Simulation summary

Compound & Space group & Functional & Result \\
\hline
monoclinic potassium scandium plutonium oxide (K2ScPuO4) & P2/m & r²SCAN & electron mass (along b) 3.3 m_e; electron mass (at 5° from the normal to the bc plane) 4.5 m_e; electron mass (at 5° from c) 9.1 m_e \\
double perovskite YNMO & - & r²SCAN+U & electron mass (along b) 1.9 m_e; electron mass (normal to the ab plane) 2.1 m_e; electron mass (along a) 4.1 m_e \\
rhombohedral calcium titanate & R-3 & r²SCAN & electron mass (in the ab plane) 3.0 m_e; electron mass (along c) 11 m_e \\
tetragonal silver aluminum tin selenide (AgAlSnSe4) & I-4 & r²SCAN+rVV10 & electron mass (in the ab plane) 0.18 m_e; electron mass (along c) 0.34 m_e \\
rhombohedral potassium calcium manganese chloride (K2CaMnCl6) & R-3 & r²SCAN+U+rVV10 & electron mass (in the ab plane) 5.5 m_e \\
monoclinic potassium cerium actinium selenide (K3CeAc2Se6) & C2/m & r²SCAN+rVV10 & electron mass (along a) 16 m_e; electron mass (along b) 16 m_e \\
orthorhombic C6H4N4O2Zn & P2_12_12_1 & r²SCAN+rVV10 & electron mass (along b) 4.3 m_e; electron mass (along c) 9.9 m_e; electron mass (along a) 14 m_e \\
trigonal bismuth magnesium fluoride (BiMgF6) & P-31c & r²SCAN & electron mass (in the ab plane) 2.7 m_e; electron mass (along c) 1.3 m_e \\
orthorhombic potassium sodium tin phosphide (K3Na2SnP3) & Cmce & r²SCAN+rVV10 & electron mass (along a) 0.24 m_e; electron mass (along c) 0.27 m_e; electron mass (along b) 0.27 m_e \\
orthorhombic cesium silver phosphide (Cs2AgP) & Cmcm & r²SCAN+rVV10 & electron mass (along b) 0.35 m_e; electron mass (along c) 0.38 m_e; electron mass (along a) 0.53 m_e \\
hexagonal NaHg2O2I & P6_222 & r²SCAN & electron mass (in the ab plane) 0.35 m_e; electron mass (along c) 0.95 m_e \\
SrPH & R3m & r²SCAN & electron mass (in the ab plane) 0.45 m_e; electron mass (along c) 0.35 m_e \\
Hf2ON2 & P1 & r²SCAN & electron mass (at 9° from [110]) 0.60 m_e; electron mass (at 22° from the normal to the ab plane) 0.72 m_e; electron mass (at 23° from [1−10]) 0.79 m_e \\
C16H14ClNO3S & P1 & r²SCAN+rVV10 & electron mass (at 2° from a) 2.8 m_e; electron mass (along c) 18 m_e \\
triclinic C17H16BrNO3S & P-1 & r²SCAN+rVV10 & electron mass (at 13° from b) 15 m_e; electron mass (at 16° from the normal to the ab plane) 33 m_e \\
Cu2InAlTe4 & I-42m & r²SCAN+rVV10 & electron mass (in the ab plane) 0.18 m_e; electron mass (along c) 0.28 m_e \\
tetragonal gold difluoride & I4/mcm & r²SCAN & electron mass (in the ab plane) 2.9 m_e; electron mass (along c) 0.87 m_e \\
orthorhombic CuHgSBr & Pbam & r²SCAN & electron mass (along b) 0.22 m_e; electron mass (along a) 0.23 m_e; electron mass (along c) 0.39 m_e \\
HCl & Cmc21 & r²SCAN+rVV10 & electron mass (along c) 0.41 m_e; electron mass (along b) 0.44 m_e; electron mass (along a) 0.61 m_e \\
monoclinic TlGeCl2F & P2_1/m & r²SCAN+rVV10 & electron mass (along b) 0.37 m_e; electron mass (at 7° from c) 0.71 m_e; electron mass (at 7° from the normal to the bc plane) 2.2 m_e \\
monoclinic CsCO2F & P2_1/m & r²SCAN & electron mass (at 12° from [101]) 0.52 m_e; electron mass (at 14° from [10−1]) 0.65 m_e; electron mass (along b) 0.68 m_e \\
K2PmHoTe4 & P2/m & r²SCAN+rVV10 & electron mass (along b) 0.41 m_e; electron mass (along a) 0.46 m_e; electron mass (normal to the ab plane) 0.78 m_e \\
ZrSnTe3 & Pnma & r²SCAN+rVV10 & electron mass (along b) 0.19 m_e; electron mass (along a) 3.9 m_e; electron mass (along c) 5.0 m_e \\
orthorhombic AgInTeSe & I2_12_12_1 & r²SCAN+rVV10 & electron mass (along c) 0.069 m_e; electron mass (along a) 0.071 m_e; electron mass (along b) 0.084 m_e \\
orthorhombic sodium silver oxide (Na3AgO2) & Ibam & r²SCAN & electron mass (along a) 0.61 m_e; electron mass (along b) 0.72 m_e; electron mass (along c) 0.77 m_e \\
orthorhombic Mn3Sb2O4I4 & Cmce & r²SCAN+U+rVV10 & electron mass (along a) 0.84 m_e; electron mass (along c) 2.7 m_e; electron mass (along b) 21 m_e \\
tetragonal cesium actinium niobium oxide (CsAcNb2O7) & P4/mmm & r²SCAN & electron mass (in the ab plane) 0.38 m_e \\
RbLaMgSe3 & Cmcm & r²SCAN+rVV10 & electron mass (along a) 0.48 m_e; electron mass (along b) 1.1 m_e; electron mass (along c) 1.2 m_e \\
monoclinic Mn7Si3O14 & P2_1 & r²SCAN+U & electron mass (along b) 14 m_e \\
La2LuSbO7 & Imma & r²SCAN & electron mass (along c) 0.48 m_e; electron mass (along b) 0.52 m_e; electron mass (along a) 0.58 m_e \\
monoclinic La4N2Se3 & C2/c & r²SCAN+rVV10 & electron mass (at 44° from a) 0.75 m_e; electron mass (at 44° from the normal to the ab plane) 0.78 m_e; electron mass (along b) 4.9 m_e \\
PdPoBr2 & P21/m & r²SCAN+rVV10 & electron mass (at 16° from [10−1]) 0.42 m_e; electron mass (along b) 0.58 m_e; electron mass (at 3° from [101]) 0.69 m_e \\